First-principles data

We ran optB86b-vdW on Al2Ni3CuHf2 (space group P-4m2) and found that its energy of formation is -0.58 eV/atom.
We ran HSE06 on YTiZr (space group P3m1) and found that its energy of formation is 0.31 eV/atom.
We ran PBEsol on NbTaLu2Se8 (space group P2) (remark: doubtful: the gap is so narrow that the bands may be inverted) and found that its mean electron mass is 1.25 m_e.
When AlLa2Mg (space group P4/mmm) is calculated with mBEEF, the energy of formation is -0.27 eV/atom.
When ZrTi4C4 (space group I4/m) is calculated with PBEsol, the elastic constant C33 is 497.6 GPa, the elastic constant C44 is 140.7 GPa, the Poisson's ratio (Hill average) is 0.205, the longitudinal speed of sound in a polycrystal is 8.958 km/s, the transverse speed of sound in a polycrystal is 5.454 km/s and the elastic Debye temperature is 791.4 K.
We ran HISS on A15 V3Ge (space group Pm-3n) (-1.2% uniaxial strain along [110]) and found that its density of states within about 0.2 eV of the Fermi level is 0.667 states/eV per atom, its energy relative to the unstrained cell is -0.244 meV/atom and its uniaxial stress, positive in tension is 0.018 GPa.
We ran PBEsol on AlZn3 (space group C2/m) (-2% biaxial strain in the (010) plane) and found that its lowest optical phonon at the zone centre (negative if imaginary) is 85.67 cm⁻¹.
When Au2Ni4MnMgN2 (space group I4/mmm) (-3% biaxial strain in the (100) plane) is calculated with HSE03 (remark: not the ground state; doubtful), the volume is 11.7 Å³/atom.
We ran DD-RSH-CAM on Al2Sc2InYN6 (space group Cm) and found that its calculated smallest direct gap is 2.909 eV.
When Al2Ga3In3P8 (space group R3m) is calculated with PET-OMAD-S (machine-learned potential), the mean lattice thermal conductivity at 300 K is 21.97 W/(m K), the lattice thermal conductivity across the c axis at 300 K is 26.34 W/(m K), the lattice thermal conductivity along the c axis at 300 K is 13.24 W/(m K) and the mean lattice thermal conductivity at 300 K with a single isotope of each element is 22.27 W/(m K).
When BiCd2SbO6 (space group R-3) is calculated with PBEsol, the energy of formation is -1.27 eV/atom.
When orthorhombic AlAgO2 (-3.6% biaxial strain in the (001) plane, other dimensions held) is calculated with PBEsol (remark: doubtful), the static permittivity is 8.8.
We ran HSE06 on AlInSb2 (space group P-4m2) and found that its volume is 32.1 Å³/atom.
When NbZr2LuO8 (space group I-4) is calculated with r2SCAN, the volume is 11.5 Å³/atom.
We ran TASK on AgNa2P (space group Cmcm) and found that its hole mass (harmonic mean over directions) is 0.768 m_e.
We ran PET-OMat-S (machine-learned potential) on Zn2CdMg2Te5 (space group R3m) and found that its lowest optical phonon at the zone centre (negative if imaginary) is 21.51 cm⁻¹.
We ran PBEsol on α-Ti (space group P63/mmc) and found that its elastic constant C33 is 200.1 GPa, its elastic constant C44 is 41.86 GPa, its Poisson's ratio (Hill average) is 0.332, its longitudinal speed of sound in a polycrystal is 6.133 km/s, its transverse speed of sound in a polycrystal is 3.077 km/s and its elastic Debye temperature is 402.6 K. When Ti (P63/mmc) is measured, the C33 is 189.4 GPa (hcp, single crystal, 73 K), the C44 is 47 GPa (hexagonal, single crystal, 298 K), the Poisson's ratio is 0.33 (α (hcp), 293 K), the longitudinal speed of sound is 6070 m/s (298 K), the transverse speed of sound is 3125 m/s, or 3.125 km/s (298 K) and the Debye temperature is 426 K (α, hcp).
When InMoO4F (space group C2/m) (+3% uniaxial strain along [001]) is calculated with r2SCAN (remark: without LO-TO splitting), the top optical phonon is 993 cm-1.
We ran r2SCAN on Cu4S3O (space group I-42m) (at 5 GPa) and found that its lattice constant a is 4.522 Å, its lattice constant c is 11.70 Å, its density is 5.087 g/cm³, its mean distance to the nearest neighbour is 2.074 Å, its shortest distance from Cu to its first shell of neighbours is 1.987 Å and its longest distance from Cu to its first shell of neighbours is 2.273 Å.
When FeCr2 (space group P-3m1) (at 2.5 GPa) is calculated with PBEsol+DMFT, the largest lasting moment of a d shell in the paramagnet is 1.454 μB and the largest instantaneous moment of a d shell is 2.232 μB.
When Zn4Mg2Se5Te (space group P3m1) is calculated with r2SCAN+SOC, the energy of formation is -0.97 eV/atom.
When SnGeSi4 (space group I-4m2) (+3.6% shear strain between [110] and [001]) is calculated with PBE0, the calculated smallest direct gap is 1.436 eV.
We ran GAM on RbNaIn2Si2 (space group P4mm) and found that its lowest optical phonon at the zone centre (negative if imaginary) is 60.54 cm⁻¹.
When cubic antiperovskite SnCa3O (+2.25% biaxial strain in the (110) plane) is calculated with PBEsol, the lowest optical phonon at the zone centre (negative if imaginary) is 83.81 cm⁻¹.